| compound | space group | system | method | remark | result |
|---|---|---|---|---|---|
| alpha-Al2O3 | R-3c | interstitial Fe, charge +1, spin 3/2, about Ci symmetry, nucleus: Al with 6 O at 1.84 to 1.97 Å, 3.68 Å from the atom with the most spin, mean of 2 alike | DD-PBE0 on HSE06 geometries | the sign means little, as η is near 1 | ²⁷Al quadrupolar coupling constant -2.39 MHz |
| gaseous RuOCl4⁺ | - | doublet, rearranged, cation of: tetrachlorooxoruthenium | ωB97X-D3(BJ) | - | net Hirshfeld charge on the Ru atom 0.73 e; net Hirshfeld charge on the O atom -0.11 e; lowest net atomic charge on Cl from Hirshfeld population analysis -0.04 e; most positive chlorine Hirshfeld atomic charge 0.26 e; unpaired spin population on ruthenium from Hirshfeld analysis 0.59; unpaired spin population on oxygen from Hirshfeld analysis 0.17 |
| dissociation step *CHNCH → *HCN + *CH on the (110) facet of CoAl terminated by both Al and Co | - | - | r²SCAN+rVV10//rev-vdW-DF2 | not checked against measurements; the slab's lower magnetic state isn't used | ΔE_r (each adsorbed species calculated separately) -1.57 eV |
| wurtzite CoO(0001) with 5.7 bridging OH per nm² (a model of cobalt's native oxide) | - | inhibitor layer of pyridine (bound by pyridine → pyridine*), 1.40 nm² cell | r²SCAN+rVV10 | this method missed its lab check on layers' densities and losses; this layer may not form | reaction energy per added molecule from 0 to 0.7 per nm² -1.00 eV; reaction energy per added molecule from 0.7 to 1.4 per nm² -1.11 eV; reaction energy per added molecule from 1.4 to 2.1 per nm² -1.23 eV; reaction energy per added molecule from 2.1 to 2.8 per nm² -1.43 eV; reaction energy per added molecule from 2.8 to 3.6 per nm² -0.08 eV |
| low quartz (SiO₂) | - | Ge atom occupying a Si lattice site complexed with interstitial O (Ge_Si–Oᵢ), charge +1, spin 1/2, about C1 symmetry, nucleus: Si with 4 O at 1.61 to 1.64 Å, 3.22 Å from the atom with the most spin | DD-PBE0 on HSE06 geometries | the isotropic part lacks core polarization | ²⁹Si isotropic hf coupling (A_xx + A_yy + A_zz)/3 -0.30 MHz; A_dip(²⁹Si) (A∥ = A_iso + 2A_dip) -0.36 MHz |
| interstitial N at the coincidence interface of Pnma NiSi(010) with two sheets of graphene | - | one solute per 1.13 nm² of interface, 4:21 surface-cell match, rotation angle 12.6°, graphene under 2.4% and 1% in-plane strain | r²SCAN+rVV10 | not checked against measurements; an idealized interface, with no sites tried inside the graphene | energy of the solute at its most stable segregation site minus that at an interstitial site in bulk NiSi -3.02 eV |
| interstitial H near the interface of SiO2 on Si(110) | - | 0.0 Å into the Si from interface 2, bonded to 1 O at charge +1, bonded to 1 Si at charge -1, Fermi level at the VBM of Si, against H2 molecules | HSE06 hybrid DFT | one site in one model; not checked against measurements | E_form(q = -1) 2.12 eV |
| monoclinic HfO₂ | - | Al atom occupying a Hf lattice site complexed with an O vacancy (AlHf–VO), defect charge +1, O site with CN = 3, host d(O–Hf) = 2.04–2.14 Å | r2SCAN meta-GGA | such values missed their lab check, which had only other elements; the frozen core may make Hf's shifts 10 to 20% too large | defect-induced change in the 4f binding energy of one hafnium atom 3.1 Å from the center of the defect (initial-state model, relative to the perfect crystal) 0.14 eV; defect-induced change in the 4f binding energy of one hafnium atom 3.2 Å from the center of the defect (initial-state model, relative to the perfect crystal) 0.23 eV; defect-induced change in the 4f binding energy of one hafnium atom 3.3 Å from the center of the defect (initial-state model, relative to the perfect crystal) 0.44 eV; defect-induced change in the 4f binding energy of one hafnium atom 5.8 Å from the center of the defect (initial-state model, relative to the perfect crystal) 0.43 eV |
| gas-phase dissociative electron attachment e⁻ + Ta(NEt2)3 → Ta(NEt2)2 + NEt2⁻ | - | - | ωB97M-V//ωB97X-D3(BJ) | not checked against measurements | thermochemical threshold at 0 K 2.96 eV |
| amorphous InGaZnO4 of low density (5.24 g/cm³) | - | O atom (bonded to 3 In; 2.73 Å from the defect) at interstitial H (charge -1; as H on metal; nearest metals Ga at 1.6 Å, Zn at 2.4 Å, Zn at 2.4 Å, Zn at 2.8 Å and In at 3.0 Å) | HSE06 on r²SCAN geometries | such values missed their lab check; a learned potential made the glass; usually not the lowest form at this charge | C_Q(¹⁷O) 2.74 MHz |
| dissociation of adsorbed Nb(CH₃)₃Cl₂ into Nb(CH₃)₃Cl* and Cl* on Si-terminated NbSi₂(10-12) | - | - | rev-vdW-DF2 | the barrier may be too low, as DFT didn't follow the whole path | Nb-Cl bond length in the transition state (breaking bond) 3.38 Å; magnitude of the imaginary vibrational wavenumber at the saddle point, slab kept rigid 85 cm-1; net Bader charge of the adsorbate at the transition state -1.23 e; zero-point vibrational energy correction to the forward reaction barrier -0.05 eV |
| 4H-SiC | - | Ti atom occupying a Si lattice site complexed with a C vacancy (TiSi–VC), on a hexagonal C lattice site and a quasi-cubic Si lattice site, total spin moment 0 μB in the 0 charge state and 1 μB in the -1 charge state | HSE06 hybrid DFT | the spin is unsure; a lower electronic state was found; such energies were too low in their lab check | E_em for electron capture at q = 0 (vertical, if radiative) 0.76 eV; optical ionization energy (vertical) for electron detrapping from charge -1 1.69 eV; photon energy of vertical emission on hole capture at charge -1, if radiative 1.45 eV; optical ionization energy (vertical) for hole detrapping from charge 0 2.38 eV |
| coincidence interface of Al-terminated θ-CuAl2(001) with two sheets of graphene | - | graphene strained by 3.5% and -0.4% to fit a 3:20 surface-cell match at 15° rotation | r²SCAN+rVV10 | an idealized interface; the partner is strained, as a thick film wouldn't be; a lower structure may exist | closest approach of Al and C atoms across the interface 3.50 Å; closest approach of Cu and C atoms across the interface 4.48 Å |
| wurtzite Al₀.₆₇Sc₀.₃₃N(0001) film sandwiched between Al-terminated RuAl(001) electrodes under short-circuit conditions | - | film thickness: 8 cation planes, alloy order: zigzag minority-cation chains, electrodes: CsCl-type RuAl strained to the film, interfaces: abrupt, single domain | PBEsol with a finer k-mesh on r²SCAN+rVV10 geometries | the same calculation in HSE06 missed its lab check; the electrode is strained by up to 5.5% | E_C − E_F at the interface that the polarisation points away from 0.55 eV; electron SBH at the interface on the head side of the polarization vector 0.61 eV; depth of the valence-band maximum below the electrode Fermi level (P away from the interface) 2.27 eV; hole SBH at the interface on the head side of the polarization vector 2.20 eV |
| In(OH)₂(H₂O)-OIn(OH)₂(H₂O) + NH₂OH(aq) (In–O cleavage, attack via the etchant's O, In₂O₃ cluster model) | - | 3 additional explicit H₂O, etchant at 1 mol L⁻¹, path starting with binding of the new group at the metal center | ωB97M-V/C-PCM//B3LYP-D4 | this method missed its lab check; the change with temperature is unreliable; the metal has fewer neighbors than in many solids, so may react far more easily than its film; the metal may hold too few waters; ωB97M-V's barriers on metals are below measured ones; forms with a further bridge, which can be much lower, were left out | base-10 logarithm of the per-bond Eyring rate in s⁻¹ at 80 °C and an etchant concentration of 1 mol L⁻¹ 2.4 |
| bare Co(0001) slab | - | surface Co atom (bonded to H and 9 Co; level with the adsorbate-free surface's top heavy atom; one of 2 alike) beside reacted Si2H6 (split into H4Si2 (on Co) and 2 × H (on Co)), adsorbed at a surface density of 1.19 × 10¹⁴ per cm² | RPBE ΔSCF on r²SCAN+rVV10 geometries | its lab check passed, but had no case like this; other products may be lower; about the mean of a spin-split line | ΔBE(Co 2p3/2) vs. the substrate peak -0.15 eV |
| step in which adsorbed CH₂CHCHCH₂O and adsorbed O react to give adsorbed CH₂CHCHCHO and adsorbed OH on Ru(0001) | - | - | optB88-vdW//rev-vdW-DF2 | not checked against measurements | ΔE_r (each adsorbed species calculated separately) 0.36 eV |
| Al2 Cu1 | I4/mcm | Ta atom occupying a Cu lattice site (TaCu) | LAK + defect scattering theory | not checked against measurements | Tr(Δρ_0)/(3c) (c → 0) 19.0 μΩ cm per at.% |
| dissociation of adsorbed MoO₂Cl₂ into MoO₂Cl* and Cl* on Si-terminated t-MoSi₂(112) (tetragonal) | - | - | rev-vdW-DF2 | this method puts whole depositions too far uphill; the surface itself rearranges | ΔE_r (each adsorbed species calculated separately) -1.05 eV |
| one Ru atom on free-standing pristine monolayer GaSe | - | where it lands | r²SCAN+rVV10 | - | net Bader charge of Ru 0.22 e; Hirshfeld-partitioned spin magnetization on Ru 1.76 Bohr magnetons; spin moment of the whole cell (N↑ − N↓) 2 Bohr magnetons; nearest-neighbour Ru–Se distance 2.55 Å |
| hydrogen interstitial (H_i) in a-In-Ga-Zn-O with In:Ga:Zn = 2:1:2 | - | number of atoms: 161, sample index: 4 | HISS + transition-state theory with r²SCAN prefactors | a learned potential made the glass; the activation energy is too high, to judge by measurements; corrected for the glass's own relaxation | activation energy of the defect diffusion coefficient, charge +1, 100–400 °C 1.33 eV; log D_0 (base 10, D_0 in cm²/s) from the Arrhenius relation D = D_0 exp(-E_a/kT), q = +1, 100 to 400 °C -0.5 |
| amorphous In-Zn oxide (In:Zn = 1:2) | - | Zn atom (neighbours O at 1.92, 1.96, 1.96 and 2.07 Å; H at 1.79 Å; nearest metal Zn at 2.93 Å; 1.79 Å from the defect) at interstitial H (charge 0; as H on metal; nearest metals Zn at 1.7 Å, Zn at 1.8 Å, In at 2.3 Å, In at 2.7 Å and Zn at 3.5 Å) | HSE06 on r²SCAN geometries | a learned potential made the glass; the isotropic part lacks core polarization; this form is never the stable one in HSE06 | A_iso(⁶⁷Zn) -44.4 MHz; zinc-67 principal hyperfine parameter A of smallest magnitude -33.2 MHz; principal ⁶⁷Zn HFCC (middle in magnitude) -44.7 MHz; principal value of A(⁶⁷Zn) with the largest magnitude -55.3 MHz |
| gas-phase ion-pair formation e⁻ + Nb(NMe2) → Nb⁺ + NMe2⁻ + e⁻ | - | - | B2GP-PLYP-D3(BJ)//ωB97X-D3(BJ) | not checked against measurements; an atom's spin-orbit lowering may be too small | thermochemical threshold at 0 K 9.78 eV |
| AbbA BcA-stacked parallel HfS₂-on-GaS heterobilayer | - | stacking notation starts at the bottom, capitals mark anions, common in-plane lattice imposed on the layers | rev-vdW-DF2 | not checked against measurements; sensitive to the choice of valence shells | interlayer separation measured between the facing planes of atoms 3.048 Å |